DFT results

crystal & symmetry & theory & remark & calculated band gap, with any spin-orbit shift, less the depth of the self-trapped hole's level [eV] \\
\hline
tetragonal DyPaO₄ & No. 141 & derived from HSE06, and from the study of self-trapping (r²SCAN, with the carrier's self-interaction removed), with any spin-orbit correction & 4f levels left out & 3.43 \\
hexagonal scandium selenite & No. 176 & derived from HSE06, and from the study of self-trapping (r²SCAN, with the carrier's self-interaction removed), with any spin-orbit correction & - & 3.60 \\
monoclinic BaSn(AsO₄)₂ & No. 12 & derived from HSE06, and from the study of self-trapping (r²SCAN, with the carrier's self-interaction removed), with any spin-orbit correction & - & 2.53 \\
monoclinic Cu(CO)(HSO₄) & No. 14 & derived from HSE06, and from the study of self-trapping (r²SCAN+rVV10, with the carrier's self-interaction removed), with any spin-orbit correction & - & 2.10 \\
tetragonal Na₂Zn₂O₃ & No. 96 & derived from HSE06, and from the study of self-trapping (r²SCAN, with the carrier's self-interaction removed), with any spin-orbit correction & - & 2.31 \\
MgB2O4 & P21/c & derived from HSE06, and from the study of self-trapping (r²SCAN, with the carrier's self-interaction removed), with any spin-orbit correction & - & 5.36 \\
monoclinic AgAlP₂S₆ & No. 5 & derived from HSE06, and from the study of self-trapping (r²SCAN+rVV10, with the carrier's self-interaction removed), with any spin-orbit correction & - & 2.51 \\
monoclinic Sr₂SiS₄ & No. 11 & derived from HSE06, and from the study of self-trapping (r²SCAN+rVV10, with the carrier's self-interaction removed), with any spin-orbit correction & - & 2.12 \\
wolframite indium niobate & - & derived from HSE06, and from the study of self-trapping (r²SCAN, with the carrier's self-interaction removed), with any spin-orbit correction & - & 3.19 \\
In2Si2O7 & C2/m & derived from HSE06, and from the study of self-trapping (r²SCAN+rVV10, with the carrier's self-interaction removed), with any spin-orbit correction & - & 2.51 \\
rhombohedral K₂Ca(SeO₃)₂ & No. 166 & derived from HSE06, and from the study of self-trapping (r²SCAN+rVV10, with the carrier's self-interaction removed), with any spin-orbit correction & - & 3.81 \\
rocksalt magnesium oxide & - & derived from HSE06, and from the study of self-trapping (r²SCAN, with the carrier's self-interaction removed), with any spin-orbit correction & - & 5.44 \\
tetragonal LiZnAsO₄ & No. 82 & derived from HSE06, and from the study of self-trapping (r²SCAN+rVV10, with the carrier's self-interaction removed), with any spin-orbit correction & - & 3.22 \\
CuCdAsO4 & Cmcm & derived from HSE06, and from the study of self-trapping (r²SCAN, with the carrier's self-interaction removed), with any spin-orbit correction & - & 0.64 \\
tetragonal ordered MgTe₀.₂Se₀.₈ & No. 119 & derived from HSE06, and from the study of self-trapping (r²SCAN, with the carrier's self-interaction removed), with any spin-orbit correction & - & 2.00 \\
Tl3F5 & Pnma & derived from HSE06, and from the study of self-trapping (r²SCAN, with the carrier's self-interaction removed), with any spin-orbit correction & - & 1.02 \\